| formula | space group | case | theory | remark | result |
|---|---|---|---|---|---|
| CCHCH2CCCH2CHC on Rh(211) | - | - | RPBE//rev-vdW-DF2 | the same calculation in rev-vdW-DF2 missed its lab check | formation energy (against CH4(g) and H2(g)) 10.51 eV |
| CHCHCHC adsorbate on CoSi2(111), Si-terminated | - | - | rev-vdW-DF2 | this method missed its lab check | formation energy (against CH4(g) and H2(g)) 5.08 eV |
| atomic O adsorbed on Ir(111) precovered with 7.8 O per nm² | - | 1.03 nm² cell | r²SCAN+rVV10//rev-vdW-DF2 | the same calculation in rev-vdW-DF2 missed its lab check on clean surfaces | formation energy (against H2O(g) and H2(g)) 1.38 eV; change in adsorption energy from the clean surface (positive if weaker) 0.95 eV |
| Al(CH3)3F adsorbed on Al-terminated RuAl(100) precovered with 16.7 F per nm² | - | 1.07 nm² cell | optB88-vdW//rev-vdW-DF2 | the same calculation in rev-vdW-DF2 missed its lab check on clean surfaces; the surface itself rearranges; an adsorbed state may be short-lived; the search may have missed a lower arrangement of the layer | formation energy (against Al(s), CH4(g), HF(g) and H2(g)) 0.35 eV |
| Cu | Fm-3m | Cu vacancy | PBEsol | the same calculation in r2SCAN missed its lab check on diffusion in compounds, but not in pure metals | formation energy 1.25 eV |
| CH2C(C)CH2 on Mo(111) | - | - | RPBE//rev-vdW-DF2 | the same calculation in rev-vdW-DF2 missed its lab check | formation energy (against CH4(g) and H2(g)) 4.33 eV |
| adsorbed TaNI3 species on the N-terminated (10-11) facet of ε-phase TaN | - | - | RPBE//rev-vdW-DF2 | the same calculation in rev-vdW-DF2 missed its lab check; some starts fell apart, so it may be short-lived | formation energy (against Ta(s), HI(g), NH3(g) and H2(g)) -5.58 eV |
| SiI adsorbed on Si-terminated TiSi(210) (axes b < c < a) | - | - | rev-vdW-DF2 | this method missed its lab check | formation energy (against SiH4(g), HI(g) and H2(g)) -1.38 eV |
| chain-C6 adsorbed on Al/Sc-terminated Al3Sc(111) | - | chain-C6: a chain of bare carbon atoms | r²SCAN+rVV10//rev-vdW-DF2 | the same calculation in rev-vdW-DF2 missed its lab check | formation energy (against CH4(g) and H2(g)) 11.26 eV |
| Mo/N-terminated β-Mo2N(001) with adsorbed Mo(NH3)Cl5 | - | - | optB88-vdW//rev-vdW-DF2 | the same calculation in rev-vdW-DF2 missed its lab check; some starts fell apart, so it may be short-lived | formation energy (against Mo(s), HCl(g), NH3(g) and H2(g)) -7.26 eV |
| COOH on Ru(10-11) | - | - | optB88-vdW//rev-vdW-DF2 | the same calculation in rev-vdW-DF2 missed its lab check | formation energy (against H2O(g), CH4(g) and H2(g)) 0.75 eV |
| an O vacancy in amorphous InGaZnO4 | - | mean over sites, Fermi level at the conduction band minimum, against ½O2 | HISS | a learned potential made the glass; not checked against measurements; some of its traps are shallow in r2SCAN, and may ionise in a larger cell | formation energy (charge 0) 3.94 eV |
| CH3N(C)CHCNC on Co(0001) | - | - | optB88-vdW//rev-vdW-DF2 | the same calculation in rev-vdW-DF2 missed its lab check | formation energy (against CH4(g), NH3(g) and H2(g)) 7.04 eV |
| Mo(PF3)2 adsorbed on Si-terminated hexagonal MoSi2(10-11) | - | - | r²SCAN+rVV10//rev-vdW-DF2 | the same calculation in rev-vdW-DF2 missed its lab check | formation energy (against Mo(s), HF(g), PH3(g) and H2(g)) -5.13 eV |
| adsorbed SiClN(C(CH3)(NCH(CH3)2))(CH(CH3)2) on NiSi(111) (Ni/Si termination) | - | - | optB88-vdW//rev-vdW-DF2 | the same calculation in rev-vdW-DF2 missed its lab check; the surface itself rearranges | formation energy (against CH4(g), NH3(g), SiH4(g), HCl(g) and H2(g)) 3.31 eV |
| O_i in a-In-Zn-O (In:Zn = 5:1) | - | peroxide-type site, coordination in charge state 0: O_a (Zn 1.95 Å, In 2.36 Å), O_b (Zn 2.12 Å, In 2.15 Å), Fermi level: CBM, reference: ½O2 | DD-PBE0 | a learned potential made the glass; not checked against measurements, and a related check on crystals missed; one site in one model | formation energy (charge 0) 0.45 eV; formation energy (charge -2) -0.71 eV |